Computed values

RPBE on r2SCAN geometries run on Ti2AlN [P63/mmc], Ag on N's site (remark: not checked against measurements) finished: solution energy (against bulk Ag and N2) = 9.07 eV
PBEsol on rescaled RPBE geometries run on hexagonal cobalt metal [P6₃/mmc], interstitial S, FM order, most stable configuration, 7 Co around S, S from H₂S decomposition with H₂ evolution (remark: not checked against measurements) finished: solution energy (without zero-point energy) = 2.49 eV, solution energy (with zero-point energy from RPBE) = 2.43 eV
r2SCAN meta-GGA run on Ni3Si [Pm-3m], interstitial Co (remark: not checked against measurements) finished: solution energy (against bulk Co) = 4.13 eV
PBEsol on r2SCAN geometries run on an extra Mo atom in amorphous GeS2, charge +3, Fermi level at mid-gap, mean over cells' lowest sites (remark: not checked against measurements; a learned potential made the glass; the guest binds to a flaw of the glass in some cells) finished: solution energy (against bulk Mo) = 2.22 eV, solution energy (against a free Mo atom) = -4.89 eV